Rb2HfI3Cl3 in Fmm2 was studied in DFT-PBE (remark: doubtful: the cell and its end members may not have kept one structure), where its energy of mixing from Rb2HfCl6 and Rb2HfI6 in the Fm-3m structure equals 8.809 meV/atom.